[DFT-r2SCAN] LuPt2Sn [P63/mmc]: theoretical density = 14.53 g cm⁻³, energy above the lowest-energy combination of other phases = -26 meV per atom, energy of cohesion = 5.80 eV/atom, Fermi-level density of states = 0.39 per eV per atom
[r²SCAN+rVV10] K3TaSe5 [P63/m]: theoretical density = 4.65 g cm⁻³, energy above the lowest-energy combination of other phases = 48 meV per atom, energy of cohesion = 3.85 eV/atom, Fermi-level density of states = 0.53 per eV per atom
[DFT-r2SCAN] monoclinic NiLi4N2 [Cm]: theoretical density = 2.38 g cm⁻³, energy above the lowest-energy combination of other phases = 6 meV per atom, energy of cohesion = 3.34 eV/atom
[DFT-PBE] alpha-Al4SiC4: theoretical density = 2.98 g cm⁻³, energy above the lowest-energy combination of other phases = 48 meV per atom, energy of cohesion = 5.59 eV/atom [measured: density 3.03 g/cm³ (hexagonal)]
[r²SCAN+rVV10] monoclinic Ta3Na2Cl9 [C2/m]: theoretical density = 4.76 g cm⁻³, energy above the lowest-energy combination of other phases = 3 meV per atom, energy of cohesion = 4.52 eV/atom
[r²SCAN+D4] triclinic Hg4O2BrF [P-1]: theoretical density = 9.71 g cm⁻³, energy above the lowest-energy combination of other phases = 35 meV per atom
[DFT-PBE] hexagonal MgNa2Ge [P63/mmc]: theoretical density = 2.41 g cm⁻³, energy above the lowest-energy combination of other phases = -16 meV per atom, energy of cohesion = 2.01 eV/atom, Fermi-level density of states = 0.03 per eV per atom
[DFT-r2SCAN] orthorhombic AlLiSeBr2 [C2221]: theoretical density = 3.25 g cm⁻³, energy above the lowest-energy combination of other phases = 4 meV per atom, energy of cohesion = 3.45 eV/atom